Computed values

rock-salt TiC [#225], element: C; r2SCAN, with a core hole; site-averaged carbon 1s XPS binding energy calculated with a core hole: 281.37 eV; range of C 1s core-level binding energies across sites: 0.00 eV